First-principles data

Q: What does r2SCAN meta-GGA give for tetragonal Ir₃Pd in I4/mmm?
A: The partial DOS of Ir 5d states at EF per eV and Ir atom is 1.15 and the partial DOS of Pd 4d states at EF per eV and Pd atom is 0.92.

Q: What does r2SCAN meta-GGA give for cubic Sc₃Ni₆Ge₂ in Im3̄m?
A: The partial DOS of Sc 3d states at EF per eV and Sc atom is 0.49, the partial DOS of Ni 3d states at EF per eV and Ni atom is 0.44, the partial DOS of Ge 4s states at EF per eV and Ge atom is 0.014 and the partial DOS of Ge 4p states at EF per eV and Ge atom is 0.50.

Q: What does r2SCAN meta-GGA give for hexagonal Sc₂CS in P6₃/mmc?
A: The partial DOS of Sc 3d states at EF per eV and Sc atom is 0.021, the partial DOS of C 2p states at EF per eV and C atom is 0.009 and the partial DOS of S 3p states at EF per eV and S atom is 0.008.

Task: estimate the r2SCAN meta-GGA result for orthorhombic PrCo₂In in Pmma.
Answer: partial DOS of Pr 5d states at EF per eV and Pr atom 0.58, partial DOS of Co 3d states at EF per eV and Co atom 0.46, partial DOS of In 5s states at EF per eV and In atom 0.036 and partial DOS of In 5p states at EF per eV and In atom 0.35

Q: What does r2SCAN meta-GGA give for rhombohedral Ti₃Al₄C₆ in R3̄m?
A: The partial DOS of Ti 3d states at EF per eV and Ti atom is 0.22, the partial DOS of Al 3p states at EF per eV and Al atom is 0.017 and the partial DOS of C 2p states at EF per eV and C atom is 0.21.

Task: estimate the r2SCAN meta-GGA result for cubic U₃Co₃Sb₄ in I4̄3d.
Answer: partial DOS of U 6d states at EF per eV and U atom 0.10, partial DOS of U 5f states at EF per eV and U atom 0.75, partial DOS of Co 3d states at EF per eV and Co atom 0.26, partial DOS of Sb 5s states at EF per eV and Sb atom 0.003 and partial DOS of Sb 5p states at EF per eV and Sb atom 0.051

Task: estimate the r2SCAN meta-GGA result for orthorhombic SrPdZn₂In in Imm2.
Answer: partial DOS of Sr 4d states at EF per eV and Sr atom 0.73, partial DOS of Pd 4d states at EF per eV and Pd atom 0.20, partial DOS of Zn 3d states at EF per eV and Zn atom 0.009, partial DOS of In 5s states at EF per eV and In atom 0.057 and partial DOS of In 5p states at EF per eV and In atom 0.77

Q: What does r2SCAN meta-GGA give for monoclinic Au₄In₂Si in P2₁/m?
A: The partial DOS of Au 5d states at EF per eV and Au atom is 0.077, the partial DOS of In 5s states at EF per eV and In atom is 0.12, the partial DOS of In 5p states at EF per eV and In atom is 0.35 and the partial DOS of Si 3p states at EF per eV and Si atom is 0.40.

Q: What does r2SCAN meta-GGA give for cubic TiMnCoRh in F4̄3m?
A: The partial DOS of Ti 3d states at EF per eV and Ti atom is 0.52, the partial DOS of Mn 3d states at EF per eV and Mn atom is 0.17, the partial DOS of Co 3d states at EF per eV and Co atom is 0.16 and the partial DOS of Rh 4d states at EF per eV and Rh atom is 0.19.

Q: What does r2SCAN+U give for cubic LaW₄O₁₂ in Im3̄m?
A: The partial DOS of La 5d states at EF per eV and La atom is 0.035, the partial DOS of La 4f states at EF per eV and La atom is 0.056, the partial DOS of W 5d states at EF per eV and W atom is 0.67 and the partial DOS of O 2p states at EF per eV and O atom is 0.055.

Q: What does r2SCAN meta-GGA give for tetragonal Y₄MgIn₃ in I4/mmm?
A: The partial DOS of Y 4d states at EF per eV and Y atom is 0.81, the partial DOS of In 5s states at EF per eV and In atom is 0.024 and the partial DOS of In 5p states at EF per eV and In atom is 0.19.

Q: What does r2SCAN meta-GGA give for Au8Zn2Sn in C2/m?
A: The partial DOS of Au 5d states at EF per eV and Au atom is 0.061, the partial DOS of Zn 3d states at EF per eV and Zn atom is 0.005, the partial DOS of Sn 5s states at EF per eV and Sn atom is 0.11 and the partial DOS of Sn 5p states at EF per eV and Sn atom is 0.40.

Q: What does r2SCAN meta-GGA give for CaEuRh2In4 in Amm2?
A: The partial DOS of Ca 3d states at EF per eV and Ca atom is 0.27, the partial DOS of Eu 5d states at EF per eV and Eu atom is 0.39, the partial DOS of Eu 4f states at EF per eV and Eu atom is 1.16, the partial DOS of Rh 4d states at EF per eV and Rh atom is 0.47, the partial DOS of In 5s states at EF per eV and In atom is 0.051 and the partial DOS of In 5p states at EF per eV and In atom is 0.41.

Task: estimate the r2SCAN meta-GGA result for triclinic Au₅Al₂Sn₂ in P1̄.
Answer: partial DOS of Au 5d states at EF per eV and Au atom 0.086, partial DOS of Al 3p states at EF per eV and Al atom 0.34, partial DOS of Sn 5s states at EF per eV and Sn atom 0.080 and partial DOS of Sn 5p states at EF per eV and Sn atom 0.53

Task: estimate the r2SCAN meta-GGA result for orthorhombic Sr₂Mg₅Ag₄ in Immm.
Answer: partial DOS of Sr 4d states at EF per eV and Sr atom 0.90 and partial DOS of Ag 4d states at EF per eV and Ag atom 0.027

Q: What does r2SCAN meta-GGA give for NaCa3PtO6 in R-3c?
A: The partial DOS of Ca 3d states at EF per eV and Ca atom is 0.032, the partial DOS of Pt 5d states at EF per eV and Pt atom is 1.11 and the partial DOS of O 2p states at EF per eV and O atom is 0.32.

Q: What does r2SCAN meta-GGA give for ErRuGe in Pnma?
A: The partial DOS of Er 5d states at EF per eV and Er atom is 0.69, the partial DOS of Ru 4d states at EF per eV and Ru atom is 0.90, the partial DOS of Ge 4s states at EF per eV and Ge atom is 0.024 and the partial DOS of Ge 4p states at EF per eV and Ge atom is 0.49.

Q: What does r2SCAN+rVV10 give for La3Sb2Se in Immm?
A: The partial DOS of La 5d states at EF per eV and La atom is 0.50, the partial DOS of La 4f states at EF per eV and La atom is 0.086, the partial DOS of Sb 5s states at EF per eV and Sb atom is 0.002, the partial DOS of Sb 5p states at EF per eV and Sb atom is 0.085 and the partial DOS of Se 4p states at EF per eV and Se atom is 0.041.

Q: What does r2SCAN meta-GGA give for hexagonal KNa₆Au₄ in P6̄m2?
A: The partial DOS of Au 5d states at EF per eV and Au atom is 0.030.

Task: estimate the r2SCAN meta-GGA result for Mg2Pd5Au in I4/mmm.
Answer: partial DOS of Pd 4d states at EF per eV and Pd atom 0.93 and partial DOS of Au 5d states at EF per eV and Au atom 0.23

Q: What does r2SCAN meta-GGA give for orthorhombic CaAu₂Ga in Pnma?
A: The partial DOS of Ca 3d states at EF per eV and Ca atom is 0.25, the partial DOS of Au 5d states at EF per eV and Au atom is 0.055, the partial DOS of Ga 4s states at EF per eV and Ga atom is 0.029 and the partial DOS of Ga 4p states at EF per eV and Ga atom is 0.40.

Q: What does r2SCAN meta-GGA give for tetragonal TiPdPtGa in I4̄m2?
A: The partial DOS of Ti 3d states at EF per eV and Ti atom is 0.51, the partial DOS of Pd 4d states at EF per eV and Pd atom is 0.24, the partial DOS of Pt 5d states at EF per eV and Pt atom is 0.19, the partial DOS of Ga 4s states at EF per eV and Ga atom is 0.007 and the partial DOS of Ga 4p states at EF per eV and Ga atom is 0.19.

Task: estimate the r2SCAN meta-GGA result for rhombohedral Y₃Pt₄Ge₁₃ in R3c.
Answer: partial DOS of Y 4d states at EF per eV and Y atom 0.36, partial DOS of Pt 5d states at EF per eV and Pt atom 0.20, partial DOS of Ge 4s states at EF per eV and Ge atom 0.058 and partial DOS of Ge 4p states at EF per eV and Ge atom 0.19

Q: What does r2SCAN+rVV10 give for rhombohedral BaSr₂Zn₂Ga₂ in R3̄m?
A: The partial DOS of Ba 5d states at EF per eV and Ba atom is 0.60, the partial DOS of Sr 4d states at EF per eV and Sr atom is 0.65, the partial DOS of Zn 3d states at EF per eV and Zn atom is 0.015, the partial DOS of Ga 4s states at EF per eV and Ga atom is 0.023 and the partial DOS of Ga 4p states at EF per eV and Ga atom is 1.00.